Computed values

compound & symmetry & theory & valence-band DOS mass m*$_{DOS}$ based on HSE06 band energies [m_0] & μ$_e$ ⊥ c (tetragonal, trigonal or hexagonal) [cm²/Vs] & μ(m*$_{DOS}$/m$_0$)^(3/2) for electrons [cm²/Vs] & μ$_e$ ∥ c in a uniaxial crystal [cm²/Vs] \\
\hline
rhombohedral NaScTe$_2$ & R$\bar{3}$m & PBEsol, with HSE06's band energies & 0.45 & 58 & 110 & 34 \\